(010) monoclinic O3 Sr1 V1 surface (space group P2₁/m, No. 11), slab thickness = 5.9 Å
functional: GGA-PBEsol
IP: 2.83 eV